chalcopyrite NaPN2 was studied in full matrix elements in PBEsol, on HSE06's bands, where its μn computed using full matrix elements equals 46 cm²/Vs.